Calculated properties

Al(CH3)2Br(ads) → Al(CH3)2(ads) + Br(ads) on Al-terminated Al3Ti(110); harmonic transition-state theory on rev-vdW-DF2 (remark: this method missed its lab check on barriers; an adsorbate has partly split; only an estimate, as no saddle converged); base-10 logarithm of the forward reaction rate constant in s⁻¹ at 200 °C: 13.0; base-10 logarithm of the forward reaction rate constant in s⁻¹ at 300 °C: 13.1; base-10 logarithm of the forward reaction rate constant in s⁻¹ at 400 °C: 13.1
bare RuAl(110), surface Ru atom (bonded to 6 Al and 4 Ru, and to N of the adsorbate; 0.1 Å above the adsorbate-free surface's top heavy atom) beside reacted Sn(NMe2)4 (split into C6H18N3Sn (on Al and Ru) and C2H6N (on Al and Ru)), coverage 1.00 per nm²; PBEsol ΔSCF on r2SCAN+rVV10 geometries (remark: its lab check passed, but had no case like this; other products may be lower); Ru 3d5/2 core-level shift with respect to the substrate line: 0.07 eV
clean (110) facet of W, reaction HfCp(NMe2)3 → C11H22HfN3* + H* (by C-H scission; HfCp(NMe2)3 = (cyclopentadienyl)tris(dimethylamido)hafnium) at a full inhibitor layer of butylphosphonic acid (bound by BuPO3H2 → PC4H10O3* + ½ H2; 5.4 per nm²), less one molecule per cell,, 1.48 nm² supercell; rev-vdW-DF2//r2SCAN+rVV10 (remark: not checked against measurements; from a constrained structure, not a true saddle; the reference layer relaxed to a lower form); transition-state energy referenced to the reactants at infinite separation: 5.77 eV; activation energy E_a referenced to the adsorbed state: 6.27 eV; transition-state destabilization by the inhibitor (positive if raised), inhibited minus uninhibited surface at their respective best sites: 8.44 eV
initially clean Cu(100) after adsorption of 7.9 I atoms per nm², removal of one surface atom as CuI(g), 1.01 nm² surface cell; rev-vdW-DF2//r2SCAN+rVV10 (remark: not checked against measurements; a rebuilt layer, which a real surface needn't reach; an upper bound); lowest-energy removal cost among the sites examined, any ligands taken off the surface: 2.55 eV
gas-phase oxygen transfer Ir(acac)(CO)2 + N2O → IrO(acac)(CO)2 + N2, acac: acetylacetonate; transition-state theory with Eckart tunneling on r2SCAN-D4//ωB97X-D3(BJ) (remark: the same calculation in ωB97M-V missed its lab check on rates); log10 k at 100 °C (high-pressure limit, k in cm³ molecule⁻¹ s⁻¹): -35.0; log10 k at 200 °C (high-pressure limit, k in cm³ molecule⁻¹ s⁻¹): -30.3; log10 k at 300 °C (high-pressure limit, k in cm³ molecule⁻¹ s⁻¹): -27.2; log10 k at 400 °C (high-pressure limit, k in cm³ molecule⁻¹ s⁻¹): -25.0
a-InGaZnO4 cooled at a rate of 270 × 10¹² K/s, O atom (bonded to 1 In and 2 Ga; 3.71 Å from the defect) at an O vacancy holding one H (charge +1; as H on metal; the missing O was bonded to 1 In, 1 Ga and 2 Zn; nearest metals Ga at 1.9 Å, Zn at 2.4 Å, Zn at 2.5 Å, In at 2.8 Å and Ga at 3.3 Å); DFT-r2SCAN (remark: not checked against measurements; a learned potential made the glass; without the cell's charged background, about 0.2 eV higher per unit of positive charge; with the core hole its sign may differ); initial-state chemical shift of the O 1s binding energy from its mean in the defect-free film: 0.65 eV; O 1s binding energy shift without final-state effects, relative to the same atom in the absence of the defect: -0.03 eV
beta-Ga2O3 (space group C2/m), C on O's site, in its lowest form at each charge; DFT-HSE06 (remark: not checked against measurements); formation energy change ΔE_form of the defect in charge state 0 for a -1.5% hydrostatic change in cell volume: 98 meV; formation energy change ΔE_form of the defect in charge state 0 for a +1.5% hydrostatic change in cell volume: -97 meV; change in defect formation energy at -2% biaxial strain in the (001) plane for charge state 0: 512 meV; change in defect formation energy at +2% biaxial strain in the (001) plane for charge state 0: -484 meV; change in defect formation energy at -1% strain under uniaxial stress along [100], charge state 0: 103 meV; change in defect formation energy at +1% strain under uniaxial stress along [100], charge state 0: -98 meV
magnesia (space group Fm-3m), nitrogen-for-oxygen substitution (N_O), -1 charge state, 1 × 10²⁰ defects per cm³, excluding phonon scattering by free carriers; HSE06 (partly with r2SCAN force constants) + T-matrix and Boltzmann transport (remark: the same calculation in r2SCAN missed its lab check on dopants that give free carriers; the defect's scattering is probably a little low); average inverse relaxation time for phonon-defect scattering at 2 THz (force-constant change ΔK only): 0.0073 ns⁻¹; average inverse relaxation time for phonon-defect scattering at 3 THz (force-constant change ΔK only): 0.12 ns⁻¹; average inverse relaxation time for phonon-defect scattering at 4 THz (force-constant change ΔK only): 0.72 ns⁻¹; average inverse relaxation time for phonon-defect scattering at 6 THz (force-constant change ΔK only): 7.0 ns⁻¹; average inverse relaxation time for phonon-defect scattering at 8 THz (force-constant change ΔK only): 35 ns⁻¹; average inverse relaxation time for phonon-defect scattering at 12 THz (force-constant change ΔK only): 67 ns⁻¹
In2O3 in the amorphous phase, In atom (bonded to 6 O; 3.39 Å from the defect) at an O vacancy holding one H (charge -1; as H on metal; the missing O was bonded to 3 In; nearest metals In at 1.4 Å, In at 1.9 Å, In at 2.3 Å, In at 3.1 Å and In at 3.8 Å); LAK on r2SCAN geometries (remark: such values missed their lab check, which had only other elements; a learned potential made the glass; metals trap two of the electrons, and in HSE06 such forms are almost never as stable as charge +1); nuclear quadrupole interaction constant C_Q(¹¹⁵In): 271 MHz
the reactant complex of the gas-phase abstraction TaF5 + CH3 → TaF4 + CH3F, doublet; PBE0-D3(BJ)//ωB97X-D3(BJ) (remark: not checked against measurements; strong spin-orbit coupling is left out); H_rel (298 K, separated reactants as zero): -24.5 kJ mol⁻¹
a 2-atom Au cluster on bare monoclinic HfO2(-111), unreacted with the surface; rev-vdW-DF2 (remark: the same calculation in r2SCAN+rVV10 missed its lab check); energy of the heaped or upright form less the flat-lying form: 0.59 eV
gaseous Rh(dmae), name: (2-dimethylaminoethoxo)rhodium; r2SCAN-D4//ωB97X-D3(BJ) (remark: a ground state's spin is unsure); singlet–triplet splitting ΔE_ST (triplet minus singlet, no ZPE): 0.00 eV
β-Si3N4(0001) with 6.0 NH2 and 6.0 NH per nm², surface N atom (bonded to Si, and to Mo of the adsorbate; accepting an H bond from N; level with the adsorbate-free surface's top heavy atom) beside the adsorbed product of the step N-MoF5* + N2H4 → N-MoF4(NHNH2)* + HF (earlier: MoF6 binds at N-H and loses F as HF), coverage 0.67 per nm²; PBEsol ΔSCF on r2SCAN+rVV10 geometries (remark: its lab check passed, but had no case like this; the product may have lower forms); nitrogen 1s ionisation energy referred to the adsorbate-free surface's vacuum level after calibration against a single measured line: 400.82 eV; N 1s core-level shift with respect to the substrate line: 0.27 eV
amorphous SiO2 with 4.1 × 10¹⁴ OH groups/cm², reaction O-H* + AlMe3 → O-AlMe2* + CH4 (first ligand exchange), 1.45 nm² supercell; r2SCAN+rVV10 (remark: one patch of a glass that a learned potential made); saddle-point distance R(H···C) of the bond formed in the reaction: 1.45 Å; saddle-point distance R(Al···O) of the bond formed in the reaction: 2.98 Å; TS bond length of the scissile O-H bond: 1.19 Å; TS bond length of the scissile Al-C bond: 2.09 Å; lower bound on the imaginary frequency of the transition state: 780 cm^-1
clean ruthenium (0001) versus OH-terminated amorphous Ta2O5 (4.7 OH/nm²), initial uptake of (ethylcyclopentadienyl)(pyrrolyl)ruthenium with no inhibitor, 10 Pa precursor partial pressure; transition-state theory on r2SCAN+rVV10 (no better than guessing on published processes) (remark: this method missed its lab check on sticking probabilities; first steps on ideal surfaces, not a film's selectivity; one patch of a glass that a learned potential made; the limits are for a further step that takes 1 s or no time; the slab has a lower form; this approach missed its lab check on selectivity; uptake on Ru(0001) may be too high; uptake on Ta2O5 may be too high); minimum log10 ratio of the uptake rate on Ru(0001) to that on Ta2O5 at 250 °C: 0.0; minimum log10 ratio of the uptake rate on Ru(0001) to that on Ta2O5 at 350 °C: 0.0; upper limit of log10(R_Ru(0001)/R_Ta2O5) for uptake at 250 °C: 1.0; upper limit of log10(R_Ru(0001)/R_Ta2O5) for uptake at 350 °C: 1.2
amorphous oxide with a metal composition of In:Ga:Zn = 3:2:1, Zn atom (neighbours O at 1.92, 2.00, 2.01 and 2.05 Å; nearest metal Ga at 2.99 Å; 2.05 Å from the defect) at an O vacancy holding one H (charge 0; as H on metal; the missing O was bonded to 1 Ga and 3 Zn; nearest metals Zn at 1.7 Å, Ga at 1.8 Å, Zn at 2.0 Å, In at 3.2 Å and Ga at 3.5 Å); HSE06 on r2SCAN geometries (remark: a learned potential made the glass; this form is never the stable one in HSE06); s-orbital spin population in the atom's PAW sphere: -0.002 electrons; p-orbital spin population in the atom's PAW sphere: -0.001 electrons; d-projected spin population within the atomic PAW sphere: 0.005 electrons
the reaction Mo((CH3)3CN)2(N(CH3)2)2* → Mo(CH3C(CH2)(CH3)N)((CH3)3CN)(N(CH3)2)2* + H* on Mo(110) precovered with 9.1 NH per nm², 1.75 nm² cell; rev-vdW-DF2 (remark: the layer rearranges into a higher form than its reference, and a lower one may exist; getting through the layer probably has a higher barrier); C–H distance in the transition state, breaking bond: 1.48 Å; magnitude of the imaginary frequency at the transition state in the rigid-slab approximation: 933 cm^-1; transition-state net Bader charge of the adsorbate: -1.09 e; zero-point energy correction to the forward activation energy: -0.01 eV
amorphous oxide with a metal composition of In:Ga:Zn = 2:1:3, O atom (bonded to 1 In, 1 Ga and 2 Zn; to 2 In and 2 Zn without the defect; 2.74 Å from the defect) at an O vacancy holding one H (charge +1; as H on metal; the missing O was bonded to 1 In and 2 Zn; nearest metals Zn at 2.0 Å, Zn at 2.2 Å, In at 2.5 Å, Zn at 3.0 Å and In at 3.1 Å); HSE06 on r2SCAN geometries (remark: such values missed their lab check; a learned potential made the glass); ¹⁷O quadrupolar coupling constant C_Q: -2.48 MHz
SiH3 adlayer on the Si-terminated C49-TiSi2(021) surface (a < c < b), surface cell area 1.36 nm²; rev-vdW-DF2 (remark: not checked against measurements; at best metastable in rev-vdW-DF2); mean formation energy per adsorbate at 7.4 per nm², against SiH4(g) and H2(g): -0.46 eV
Ru(0001)-p(2×2)-O (θ = 1/4, hcp sites), C atom (bonded to 3 H and C; one of 3 alike) of intact adsorbed GaEt3, areal coverage of 0.99 per square nanometer; RPBE ΔSCF on r2SCAN+rVV10 geometries (remark: its lab check passed, but had no case like this; at best metastable, as a reacted form is lower); C 1s binding energy (referenced to the Fermi level, calibrated to one measured line): 283.96 eV
a-Al2O3 with OH coverage of 7.2 nm⁻², Cl atom (bonded to Hf; accepting an H bond from O) of intact adsorbed HfCp2Cl2, areal coverage of 0.90 per square nanometer; r2SCAN+rVV10 (remark: one small patch, and a learned potential made the glass; the surface is metastable, as it has a lower form); d(Cl–Hf): 2.59 Å; H···acceptor distance of the hydrogen bond accepted from O: 2.16 Å; z − z(top heavy atom of the adsorbate-free surface): 1.6 Å
the reaction Ta(NH2)F2* → Ta(HF)(NH)F* on N-terminated ε-TaN(10-11); harmonic transition-state theory on rev-vdW-DF2 (remark: this method missed its lab check on barriers); base-10 logarithm of the forward reaction rate constant in s⁻¹ at 200 °C: -7.4; base-10 logarithm of the forward reaction rate constant in s⁻¹ at 300 °C: -3.7; base-10 logarithm of the forward reaction rate constant in s⁻¹ at 400 °C: -1.1; log10 of the reverse rate coefficient in s⁻¹ at 300 °C: 8.3
O-transfer step from adsorbed OSiO to the Rh(111) surface, OSiO* → SiO* + O*; harmonic transition-state theory on rev-vdW-DF2 (remark: this method missed its lab check on barriers); base-10 logarithm of the forward reaction rate constant in s⁻¹ at 200 °C: 6.7; base-10 logarithm of the forward reaction rate constant in s⁻¹ at 300 °C: 7.8; base-10 logarithm of the forward reaction rate constant in s⁻¹ at 400 °C: 8.6; log10 of the reverse rate constant in s⁻¹ at 300 °C, per site at unit coverages: 6.8
gaseous Ru(O2CH)⁺, triplet, cation of: (formato)ruthenium; ωB97X-D3(BJ); Ru(center)–O(ligand) distance: 1.977 Å; bond angle ∠(O–Ru–O): 65 degrees